{"formula": "TaWC2", "sg": "P-6m2", "case": "(11-20) surface, 7.4 Å film", "xc": "r2SCAN meta-GGA", "average nearest-neighbor distance ⟨d_NN⟩ [Å]": 2.116, "separation of the film's two opposite outermost atomic planes [Å]": 5.848, "shortest interatomic distance [Å]": 2.008}